Simulation summary

* (11-20) rhombohedral Li2 Na2 P2 Sr1 surface [#166], d_slab = 6.6 Å: PBEsol electron affinity 2.9 eV
* Ca1 I1 Te1 Tl1, sheet: HSE06 (remark: doubtful) electron affinity 3.5 eV
* Bi2 Sb2 Se3 Te3, sheet: LAK electron affinity 4.6 eV
* (010) monoclinic Ga3 In2 P2 Sb3 surface [#8], d_slab = 8.5 Å: vdW-DF3-opt1 electron affinity 4.1 eV
* Pt3TeSe5, sheet: HSE06 (remark: doubtful) electron affinity 4.3 eV
* (100) tetragonal Al3 In2 Sb5 surface [#119], d_slab = 8.9 Å: HSE06 electron affinity 3.8 eV
* SnPo [F-43m], (110) surface, 5.1 Å film: HSE12 (remark: doubtful: this k-mesh is coarse for a metal) electron affinity 3.5 eV
* (010) monoclinic Ba1 O5 Sr4 surface [#12], d_slab = 5.5 Å: HSE06 electron affinity 1.3 eV